DFT-PBEsol predicts that In substituting for Mo in Cs2MoBr6 (Fm-3m) (1 in 4) has a substitution energy of -0.79 eV. DFT (r2SCAN) predicts that a substitutional Hg impurity at the Tl site (HgTl) (9-fold site) in Tl9GdTe6 (I4/m) (site fraction 1/18) has a substitution energy of 0.93 eV. r2SCAN+SOC predicts that a substitutional Pt impurity at the Cu site (PtCu) (site 2 of 3) in GaCu3Sr4 (Pmm2) (site fraction 1/12) (remark: doubtful: it includes the strain energy of another functional's geometry) has a substitution energy of -1.97 eV. r2SCAN+D3(BJ) predicts that a substitutional In impurity at the Cd site (InCd) in CdK2AsH (P21/m) (site fraction 1/8) has a substitution energy of 0.86 eV. DFT-PBEsol gives a substitutional Au impurity at the Cu site (AuCu) (3-fold site) in Cu4Ba3Sb4 (P-1) (site fraction 1/12) a substitution energy of -0.58 eV. DFT (r2SCAN) predicts that Co substituting for Ag in AgNCO (R-3) (1 in 6) (remark: doubtful: the cell isn't fully relaxed) has a substitution energy of 0.17 eV. DFT-PBEsol gives Zn substituting for Ru in RuN2 (Pnnm) (1 in 8) a substitution energy of 0.46 eV. PET-OMAD-S (machine-learned potential) predicts that a substitutional Ti impurity at the Mo site (TiMo) in Ni2CoMoSi5 (I-4m2) (site fraction 1/5) has a substitution energy of -1.76 eV. DFT-PBEsol gives a substitutional As impurity at the Bi site (AsBi) in BiInAu4Sb2 (I4/mmm) (site fraction 1/4) a substitution energy of 0.21 eV. DFT-PBEsol gives a substitutional As impurity at the Ge site (AsGe) (site 1 of 2) in AuY8Ge5 (I-4) (site fraction 1/10) a substitution energy of -1.16 eV. MACE-MPA-0 (machine-learned potential) predicts that a substitutional Zn impurity at the Ga site (ZnGa) in SnGa2Au5La (P4/mmm) (site fraction 1/8) has a substitution energy of 0.26 eV. vdW-DF-C09 gives a substitutional N impurity at the O site (NO) in iridium dioxide (Pa-3) (site fraction 1/16) (remark: doubtful: it includes the strain energy of another functional's geometry) a substitution energy of 1.50 eV. vdW-DF predicts that a substitutional Sn impurity at the Ge site (SnGe) in wurtzite-stannite HgCu2GeS4 (site fraction 1/4) (remark: doubtful: it includes the strain energy of another functional's geometry) has a substitution energy of -0.04 eV. DFT-PBEsol predicts that a substitutional P impurity at the Se site (PSe) (site 1 of 5) in ordered CdSe0.625Te0.375 (Pm) (site fraction 1/10) has a substitution energy of 1.83 eV. DFT (r2SCAN) gives Tl substituting for In in ZnInAlTe4 (I-4) (1 in 8) a substitution energy of 0.87 eV. DFT-PBEsol predicts that a substitutional Au impurity at the Rh site (AuRh) in InZnRhSr (R3m) (site fraction 1/8) has a substitution energy of -0.33 eV. DFT-PBEsol gives As substituting for Ge in Pd6Cu2Ge (C2/m) (1 in 4) a substitution energy of 0.61 eV. DFT (r2SCAN) gives a substitutional Ti impurity at the Mo site (TiMo) (8-fold site) in Co7Mo2WNb3 (R3m) (site fraction 1/8) (remark: doubtful: it includes the strain energy of another functional's geometry) a substitution energy of -0.55 eV. r2SCAN+rVV10 gives a substitutional Li impurity at the Al site (LiAl) (site 2 of 2) in Zr2Al4C5 (C2/m) (site fraction 1/12) a substitution energy of 2.83 eV. SCAN+rVV10 gives Mn substituting for Ti (site 5 of 5) in Ti7VSi8 (Pmmm) (1 in 14) (remark: doubtful: it includes the strain energy of another functional's geometry) a substitution energy of 0.70 eV. DFT (r2SCAN) predicts that a substitutional Ge impurity at the Ga site (GeGa) (9-fold site) in GaMg2 (P31c) (site fraction 1/18) (remark: doubtful: the cells may differ in a second way, such as a distortion that only some of them made, so their differences needn't come from the stated change) has a substitution energy of -0.01 eV. DFT-PBEsol predicts that a substitutional Li impurity at the Cu site (LiCu) in CuAg5 (Amm2) (site fraction 1/6) has a substitution energy of -0.85 eV. r2SCAN+SOC gives Bi substituting for Te in Cu2NiZnTe4 (I-42m) (1 in 16) (remark: doubtful: it includes the strain energy of another functional's geometry) a substitution energy of 0.99 eV. r2SCAN+rVV10 predicts that a substitutional O impurity at the F site (OF) in Pb3Sr5F (Fmmm) (site fraction 1/4) has a substitution energy of 1.15 eV.